Simulation summary

a single Mo adatom on Si-substituted Cu(100) (Si in 1/4 of the top layer) was studied in transition-state theory on r2SCAN+rVV10 (remark: not checked against measurements; the adatom is metastable, as it's lower once it enters or rearranges the surface; functionals disagree on its spin; the added element's arrangement is assumed; the prefactor is assumed, and may be tenfold off), where its per-path rate constant for adatom exchange with a surface atom at 25 °C equals 9.6e+06 s⁻¹, its per-path rate constant for adatom exchange with a surface atom at 100 °C equals 1.3e+08 s⁻¹, its per-path rate constant for adatom exchange with a surface atom at 250 °C equals 2.5e+09 s⁻¹ and its per-path rate constant for adatom exchange with a surface atom at 400 °C equals 1.3e+10 s⁻¹. Within transition-state theory on r2SCAN+rVV10, an isolated Cu adatom on 2 ML of pseudomorphic Ag on Mo(110) (remark: not checked against measurements; a lower route may have been missed; the added element's arrangement is assumed; the prefactor is assumed, and may be tenfold off) is found to have a per-path rate constant for adatom exchange with a surface atom at 25 °C of 0.83 s⁻¹, a per-path rate constant for adatom exchange with a surface atom at 100 °C of 280 s⁻¹, a per-path rate constant for adatom exchange with a surface atom at 250 °C of 210000 s⁻¹ and a per-path rate constant for adatom exchange with a surface atom at 400 °C of 8.3e+06 s⁻¹.